Computed values

We ran r²SCAN+rVV10 with HSE06 band edges on the Ca vacancy (V_Ca) in Ba₂CaAl₂P₄ in C2/m, monoclinic (at the defect's most favorable μ limit) (remark: further charges may be stable) and found that its formation energy with Fermi level at valence band top (charge +2) is 1.69 eV, its formation energy with Fermi level at valence band top (charge +1) is 2.15 eV, its formation energy with Fermi level at valence band top (charge 0) is 2.57 eV and its formation energy with Fermi level at valence band top (charge -2) is 3.90 eV.
When the (100) face of double perovskite Ba₂CaMoO₆ (terminated by O over 2 Ba, from the bulk band edges) is calculated with HSE06, the electron affinity is 1.91 eV.
When the (10-11) face of ordered Ba₀.₅Ca₀.₅As in P-6m2, hexagonal (terminated by a half layer of As over Ca and, on the other side, terminated by a half layer of As over Ba) is calculated with r²SCAN+rVV10, the mean surface energy is 0.85 J/m² and the mean tensile surface stress averaged over directions is 0.0 N/m.
We ran r²SCAN on the (001) surface of ZnFeSnO4 in Imma (ending in Zn over 2 O) and found that its work function is 3.41 eV.
We ran HSE06 on Si incorporated on the P sublattice (Si_P) in CaIn₂P₂ in P6₃/mmc, hexagonal and found that its transition level above valence band (0/-1) is 0.01 eV and its transition level below conduction band (0/-1) is 1.11 eV.
We ran r²SCAN+rVV10 with HSE06 band edges on the S vacancy (V_S) in rock-salt strontium monosulfide (at the defect's most favorable μ limit) (remark: further charges may be stable) and found that its formation energy with Fermi level at valence band top (charge +2) is -3.94 eV, its formation energy with Fermi level at valence band top (charge +1) is -2.44 eV and its formation energy with Fermi level at valence band top (charge 0) is 0.44 eV.
When the (111) face of full-Heusler Ru₂CrGe (terminated by Ru over Cr) is calculated with r²SCAN, the work function is 4.46 eV.
We ran r²SCAN+U on the (100) surface of Ca2MoO4 in Pbca (ending in O over O and Ca2Mo) and found that its surface energy is 1.17 J/m².
We ran r²SCAN+U+rVV10 on FeCl2 in C2/m and found that its layer net moment is 4 μB per formula unit, its layer thickness between outermost nuclei is 2.77 Å, its layer strain when freed is 0.0 %, its layer spacing in the crystal is 5.81 Å and its shortest contact between layers is 3.68 Å.
When the complex formed by the Si vacancy and P incorporated on the Si sublattice (V_Si–P_Si) in 4H-carborundum in P6₃mc, hexagonal is calculated with HSE06 (remark: P_Si–v_Si can rearrange into a lower defect; shallow levels aren't counted), the lowest stable charge is -3 e.
We ran r²SCAN on the (100) face of BaMg₁₂ in I4/mmm, tetragonal (terminated by a half layer of Mg over BaMg₄) and found that its work function is 3.31 eV.
We ran r²SCAN with HSE06 band edges on O on As's site in B6As in R-3m (in the growth that favours it most) and found that its formation energy with Fermi level at valence band top (charge +1) is 3.17 eV, its formation energy with Fermi level at valence band top (charge 0) is 3.89 eV and its formation energy with Fermi level at valence band top (charge -1) is 6.21 eV.